DFT results

[GGA-PBEsol] NiFe, (110) slab, about 10 Å thick ({110} on the underlying cubic axes), with Mo for the outermost Fe: mean distance to the nearest neighbour = 2.424 Å, height between the outermost atoms = 8.547 Å, distance from a replaced site to the nearest atom of the rest of the film = 2.432 Å
[HSEsol] ScInS3 in P21/m, sheet, 1 layer: electron affinity = 4.22 eV